Calculated properties

## Pca2₁ HfO2 with 3.12% Sr on cation sites, compensated by vacancies on 1.56% of O sites, -1% biaxial strain relative to the polar phase's (111) plane, lowest-energy orientation for this phase, one Hf31SrO63 SQS cell
r2SCAN+rVV10 results
mean Bader charge of Sr: 1.59 e
mean Bader charge of Hf: 2.72 e
mean Bader charge of O: -1.36 e

## amorphous oxide with a metal composition of In:Ga:Zn = 5:1:6, In atom (with a share of the trapped electrons; neighbours O at 2.14, 2.17, 2.19 and 2.46 Å; nearest metal Zn at 2.54 Å; 1.52 Å from the defect) at an O vacancy (charge 0; the missing O was bonded to 1 In and 3 Zn; nearest metals In at 1.5 Å, Zn at 1.5 Å, Zn at 2.4 Å, Zn at 2.9 Å and In at 3.5 Å)
HSE06 ΔSCF on r2SCAN geometries results
remark: not checked against measurements; a learned potential made the glass; it may ionize in a larger cell
core-level In 3d binding-energy shift (relative to its element's mean in the defect-free film): -0.62 eV

## bare Ru(0001) vs. methylated a-SiO2 as a SiOCH model (2.8 nm⁻² Si-CH3, 1.4 nm⁻² OH), initial uptake of RuO4 after the inhibitor iodoethane (100 Pa; a layer with a one-molecule gap in each cell wherever it stays), P_prec = 10 Pa
transition-state theory on r2SCAN+rVV10 (no better than guessing on published processes) results
remark: this method missed its lab check on sticking probabilities; first steps on ideal surfaces, not a film's selectivity; one patch of a glass that a learned potential made; the slab may have a lower form; this approach missed its lab check on selectivity; uptake on Ru(0001) may be too high; uptake on SiOCH may be too low
log10 of the uptake rate on Ru(0001) over that on SiOCH (150 °C): 13.2
log10 of the uptake rate on Ru(0001) over that on SiOCH (250 °C): 11.5
log10 of the uptake rate on Ru(0001) over that on SiOCH (350 °C): 10.2

## rutile germania, Ag substituting for Ge (AgGe), most favourable atomic arrangement for each defect charge
r2SCAN results
remark: not checked against measurements
transition level above valence band (0/-1): 0.88 eV
pressure coefficient of the transition level's height above the valence band (0/-1): 11 meV/GPa
pressure coefficient of the transition level's depth below the conduction band (0/-1): 41 meV/GPa